{"formula": "three-step thermal ALD of NiSi2 with NiCl2, SiH4 and H2 pulses, in that order, on Si-terminated NiSi2(111)", "case": "doses: 10 Pa for 2 s then 100 Pa for 10 s then 100 Pa for 10 s, with 5 s purges", "xc": "a mean-field microkinetic model on rev-vdW-DF2 (worse than guessing on published processes)", "remark": "this model missed its lab check; growth from the precursor alone may be false; some by-products' volatility is assumed; saturation is unsure, as dense layers rebuild the surface; unlimited, CVD-like growth from an endless supply of gas, off the film's composition; the amount may depend on the film's assumed reach", "net GPC (Ni, 400 °C) [atoms/nm²]": 21, "net GPC (Si, 400 °C) [atoms/nm²]": 10}
{"formula": "thermal ALD of Ni2Si on Ni-terminated δ-Ni2Si(100) (axes b < a < c) from NiCp(NO), then Si2H6", "case": "doses: 10 Pa for 2 s then 100 Pa for 10 s, with 5 s purges", "xc": "a mean-field microkinetic model on r2SCAN+rVV10//rev-vdW-DF2 (worse than guessing on published processes)", "remark": "this model missed its lab check; the precursor already loosens a ligand as it lands; the model has no sink for the precursor's carbon, so any that stays limits growth; saturation is unsure, as dense layers rebuild the surface; self-limited growth, off the film's composition, with solid SiC favoured", "net GPC (Ni, 200 °C) [atoms/nm²]": 6.8, "net GPC (Si, 200 °C) [atoms/nm²]": 14, "net GPC (Ni, 300 °C) [atoms/nm²]": 5.9, "net GPC (Si, 300 °C) [atoms/nm²]": 12}
{"formula": "thermal ALD recipe for NiSi with NiCl2(TMEDA) first, SiCl4 second and H2 third on (111)-oriented, Ni/Si-terminated NiSi", "case": "doses: 10 Pa for 2 s then 100 Pa for 10 s then 100 Pa for 10 s, with 5 s purges, tmeda: tetramethylethylenediamine", "xc": "a mean-field microkinetic model on RPBE//rev-vdW-DF2 (worse than guessing on published processes)", "remark": "this model missed its lab check; growth from the precursor alone may be false; the model has no sink for the precursor's carbon, so any that stays limits growth; some by-products' volatility is assumed; the precursor may be bound too weakly, as this method favours another spin; no growth of NiSi; that may be false, as this functional puts deposition too far uphill; not yet steady", "net GPC (Ni, 200 °C) [atoms/nm²]": 0.0061, "net GPC (Si, 200 °C) [atoms/nm²]": 0.00, "net GPC (Ni, 300 °C) [atoms/nm²]": 0.0060, "net GPC (Si, 300 °C) [atoms/nm²]": 0.00, "net GPC (Ni, 400 °C) [atoms/nm²]": 0.039, "net GPC (Si, 400 °C) [atoms/nm²]": 0.00}